Computed values

Calculations on the (110) surface of rock-salt LiCl in Fm-3m (19.7 Å film) with DFT (r2SCAN) yield a surface energy of 0.39 J/m2.

With DFT (r2SCAN), we obtain for the (100) surface of CaC2-type LuC2 in I4/mmm (3.5 Å film) a surface energy of 1.17 J/m2.